First-principles data

Calculations on the elementary step HCOOH* → CHOH* + O* on CH$_{2}$CHCH$_{2}$-covered Ru(0001) with 2.9 preadsorbed CH$_{2}$CHCH$_{2}$ per nm² (in-plane cell area 1.02 nm²) with harmonic transition-state theory on r²SCAN+rVV10//rev-vdW-DF2 (remark: the same calculation in rev-vdW-DF2 missed its lab check on clean surfaces' barriers; any barrier to entering the layer is left out) yield a log10 of the reaction probability per collision from the gas (300 °C, if the layer doesn't block it) of -2.0.